DFT results

## L10 NiFe, applied [001]–[100] shear of +3.6%
PBEsol+DMFT results
largest persistent d-electron local moment in the paramagnet: 2.240 μ_B
instantaneous d-shell moment (maximum over sites): 2.587 μ_B

## TiSi (P4/mmm)
PBEsol+DMFT results
largest persistent d-electron local moment in the paramagnet: 0.101 μ_B
instantaneous d-shell moment (maximum over sites): 1.614 μ_B
quasiparticle mass renormalization: 1.133

## Ti3C2Ge (P63/mmc)
PBEsol+DMFT results
largest persistent d-electron local moment in the paramagnet: 0.058 μ_B
instantaneous d-shell moment (maximum over sites): 1.546 μ_B
quasiparticle mass renormalization: 1.093

## Pt7Pd (Fm-3m)
PBEsol+DMFT results
largest persistent d-electron local moment in the paramagnet: 0.101 μ_B
instantaneous d-shell moment (maximum over sites): 0.760 μ_B
quasiparticle mass renormalization: 1.019

## TaMoSi (P-62m)
PBEsol+DMFT results
largest persistent d-electron local moment in the paramagnet: 0.094 μ_B
instantaneous d-shell moment (maximum over sites): 1.708 μ_B
quasiparticle mass renormalization: 1.071

## Ti4Ga2CN (P-3m1)
PBEsol+DMFT results
largest persistent d-electron local moment in the paramagnet: 0.112 μ_B
instantaneous d-shell moment (maximum over sites): 1.558 μ_B
quasiparticle mass renormalization: 1.174

## FeRh2In (P4/mmm), uniaxially strained by -3% along [100]
PBEsol+DMFT results
largest persistent d-electron local moment in the paramagnet: 2.992 μ_B
instantaneous d-shell moment (maximum over sites): 3.120 μ_B

## Li2GeMoN4 (I-4), (001) plane strained biaxially by -1%
PBEsol+DMFT results
largest persistent d-electron local moment in the paramagnet: 0.075 μ_B
instantaneous d-shell moment (maximum over sites): 1.655 μ_B